Computed values

r2SCAN run on ScOs₂ intermetallic [P6₃/mmc] finished: magnetic moment = 0.00 μB per atom
r2SCAN run on Rb₂GaAlSn₄ intermetallic [I-42d] finished: magnetic moment = 0.00 μB per atom
r²SCAN+rVV10 run on ordered Mg₀.₅Cd₀.₅Te₂ [R-3] finished: magnetic moment = 0.00 μB per atom
r2SCAN run on hafnium niobium boride (HfNbB₄) [P6/mmm] finished: magnetic moment = 0.00 μB per atom
r2SCAN run on magnesium titanium nickel germanide (Mg₃TiNi₈Ge₄) [Pm-3m] finished: magnetic moment = 0.00 μB per atom
r²SCAN+rVV10 run on BaSbAs [P2₁/m] finished: magnetic moment = 0.00 μB per atom
r2SCAN run on tantalum antimonide (Ta₅Sb₄) [I4/m] finished: magnetic moment = 0.00 μB per atom
HSE06+D3 run on As₂Se₂O₇ [Imm2] finished: magnetic moment = 0.00 μB per atom